{"compound": "spinel Fe2GeO4", "method": "r²SCAN+U", "ΔE_f [eV/atom]": -1.7}
{"compound": "trigonal manganese cobalt iridium boride (MnCo4Ir2B5)", "space_group": "No. 164", "method": "r2SCAN", "ΔE_f [eV/atom]": -0.1}
{"compound": "monoclinic hafnium tungsten oxide (HfWO4)", "space_group": "No. 14", "method": "r2SCAN", "ΔE_f [eV/atom]": -2.9}
{"compound": "monoclinic molybdenum telluride (Mo2Te3)", "space_group": "No. 11", "method": "r²SCAN+rVV10", "ΔE_f [eV/atom]": -0.1}
{"compound": "monoclinic calcium iron ruthenium oxide (CaFeRuO4)", "space_group": "No. 11", "method": "r²SCAN+U", "ΔE_f [eV/atom]": -1.9}
{"compound": "Zn2GaMoO5", "space_group": "P63/mmc", "method": "r²SCAN+U", "ΔE_f [eV/atom]": -1.9}
{"compound": "LaPd2VO6", "space_group": "Pnma", "method": "r2SCAN", "ΔE_f [eV/atom]": -2.0}
{"compound": "triclinic LaNi2NO5", "space_group": "No. 1", "method": "r²SCAN+U", "ΔE_f [eV/atom]": -1.7}
{"compound": "rhombohedral calcium palladium telluride (Ca2Pd2Te)", "space_group": "No. 166", "method": "r2SCAN", "ΔE_f [eV/atom]": -1.0}
{"compound": "Ti2VO6", "space_group": "P21", "method": "r²SCAN+U", "ΔE_f [eV/atom]": -3.0}
{"compound": "tetragonal ruthenium indium antimonide (Ru2InSb5)", "space_group": "No. 123", "method": "r²SCAN+rVV10", "ΔE_f [eV/atom]": 0.0}
{"compound": "rhombohedral niobium oxide (Nb3O)", "space_group": "No. 167", "method": "r2SCAN", "ΔE_f [eV/atom]": -1.0}